At the r2SCAN+rVV10 level, polar orthorhombic (Pca21) ZrO2 with Fe on 6.25% of the cation sites and compensating vacancies on 1.56% of the O sites (unstressed, disorder represented by a single Zr30Fe2O63 quasirandom cell) shows an effective coordination number of Fe of 5.3, a mean bond distance of Fe to its bonded neighbours of 2.023 Å, an effective coordination number of Zr of 6.6, a mean bond distance of Zr to its bonded neighbours of 2.141 Å, an effective coordination number of O of 3.4 and a mean bond distance of O to its bonded neighbours of 2.134 Å.
At the r2SCAN+rVV10 level, iron-doped tetragonal Hf0.5Zr0.5O2 (space group P42/nmc) with Fe on 12.5% of its cation sites and compensating vacancies on 3.12% of its O sites (unstressed, disorder represented by a single Hf14Zr14Fe4O62 quasirandom cell) (remark: the tetragonal cell is distorted, and is tetragonal only on average) shows an effective coordination number of Fe of 4.3, a mean bond distance of Fe to its bonded neighbours of 1.940 Å, an effective coordination number of Hf of 6.6, a mean bond distance of Hf to its bonded neighbours of 2.126 Å, an effective coordination number of Zr of 6.8 and a mean bond distance of Zr to its bonded neighbours of 2.153 Å.
At the r2SCAN+rVV10 level, monoclinic (P21/c) Hf0.5Zr0.5O2 with Fe on 6.25% of the cation sites and compensating vacancies on 1.56% of the O sites (stress-free, one quasi-random Hf15Zr15Fe2O63 cell) shows an effective coordination number of Fe of 5.4, a mean bond distance of Fe to its bonded neighbours of 2.037 Å, an effective coordination number of Hf of 6.7, a mean bond distance of Hf to its bonded neighbours of 2.125 Å, an effective coordination number of Zr of 6.6 and a mean bond distance of Zr to its bonded neighbours of 2.133 Å.
At the r2SCAN+rVV10 level, polar orthorhombic (Pca21) ZrO2 with Fe on 12.5% of the cation sites and compensating vacancies on 3.12% of the O sites (stress-free, one quasi-random Zr28Fe4O62 cell) shows an effective coordination number of Fe of 5.1, a mean bond distance of Fe to its bonded neighbours of 1.998 Å, an effective coordination number of Zr of 6.4, a mean bond distance of Zr to its bonded neighbours of 2.133 Å, an effective coordination number of O of 3.3 and a mean bond distance of O to its bonded neighbours of 2.116 Å.
At the r2SCAN+rVV10 level, antipolar orthorhombic Pbca HfO2 with an iron cation fraction of 18.8% and a compensating oxygen-vacancy concentration of 4.69% of O sites (unstressed, disorder represented by a single Hf26Fe6O61 quasirandom cell) shows an effective coordination number of Fe of 5.1, a mean bond distance of Fe to its bonded neighbours of 2.004 Å, an effective coordination number of Hf of 6.6, a mean bond distance of Hf to its bonded neighbours of 2.123 Å, an effective coordination number of O of 3.3 and a mean bond distance of O to its bonded neighbours of 2.098 Å.